Simulation summary

| formula | symmetry | case | method | result |
|---|---|---|---|---|
| Cu2HgGeTe2Se2 | C2 | - | r2SCAN+rVV10 | B/G 2.61; longitudinal speed of sound 3.69 km s⁻¹; transverse sound velocity 1.86 km s⁻¹; average elastic wave velocity vm 2.09 km s⁻¹; θ_Debye 211 K; minimal lattice thermal conductivity (k_min) 0.48 W/m-K |
| Br6KNb | C2/c, #15 | - | r2SCAN+rVV10 | convex hull distance ΔE_hull 0.0 meV per atom; cohesive energy (E_coh) 3.34 eV/atom; D_calc 3.97 g/cm^3 |
| F5S2V | P1, #1 | - | r2SCAN+U+rVV10 | plasma energy ħω_p 2.42 eV; root-mean-square Fermi velocity 2.78 ×10⁵ m/s; figure of merit ρ0λ 53.0 ×10⁻¹⁶ Ω m²; lowest Drude plasma frequency 0.06 eV; maximum plasma energy ħω_p 4.18 eV; product of bulk resistivity and mean free path (ρ0λ) along the optimal axis 18.6 ×10⁻¹⁶ Ω m² |
| Cl6MgV2 | C2/m, #12 | - | r2SCAN+U+rVV10 | electron band mass 4.20 m0 |
| ClO3Rb | R3m, #160 | - | r2SCAN meta-GGA | m* of holes parallel to the (001) plane 6.5 m0; c-axis hole effective mass 2.2 m0 |
| Na2O5Si2 | P21/c, #14 | - | r2SCAN meta-GGA | rate of change of the band gap with pressure 75.0 meV/GPa; calculated band gap volume deformation potential -3.66 eV; calculated dE_g^dir/d ln V -3.87 eV; bulk modulus 48.8 GPa |
| C18H16Cl2N4O2S2 | P-1, #2 | - | r2SCAN+rVV10 | ΔHf -0.16 eV/atom |
| In5Mg4Pd2 | P2/m, #10 | - | r2SCAN meta-GGA | ΔHf -0.35 eV/atom |
| InLaRh | P-62m, #189 | - | r2SCAN meta-GGA | shortest Rh–In bond length 2.78 Å; shortest La–Rh bond length 3.09 Å |
| K2O6OsRb3 | C2/m, #12 | 189Os Mössbauer spectrum | r2SCAN meta-GGA | Os IS (vs. 189Ir source) -1.67 mm/s |
| Hf2Ni21B6 | Fm-3m | - | r2SCAN meta-GGA | Im ε_inter at ħω = 3 eV 13; Im ε_inter at ħω = 5 eV 9.2 |
| BaSrAg2 | Fm-3m | - | r2SCAN meta-GGA | mean Bader charge on barium atoms 1.11 e; mean Bader charge on strontium atoms 1.29 e; mean Bader charge on silver atoms -1.20 e |
| Ba2CsH11Ni2 | I4/mmm, #139 | - | r2SCAN meta-GGA | shortest Ni–H bond length 1.52 Å; shortest Ba–H bond length 2.76 Å; shortest Cs–H bond length 2.99 Å |
| D019 WIr3 | P63/mmc | - | r2SCAN meta-GGA | tungsten electric field gradient (Vzz) -6.12 ×10²¹ V/m²; W quadrupolar asymmetry parameter ηQ 0.00 |
| Ac3Ga2MnO9 | C2/m, #12 | - | r2SCAN + SOC | m_orb(Mn) for M ∥ [1 0 −0.79] -0.021 μ_B; m_orb(Mn) for M ∥ [0.40 0 1] -0.002 μ_B |
| Br6Cs2K3Tl | C2/m, #12 | - | r2SCAN shifted to the HSE06 gap + SOC | zero-frequency electronic refractive index 1.72; electronic part of the relative permittivity (εel) 2.94; refractive index at a wavelength of 589 nm 1.75; optical birefringence (λ → ∞) 0.015; 589 nm birefringence 0.018; Abbe number 25 |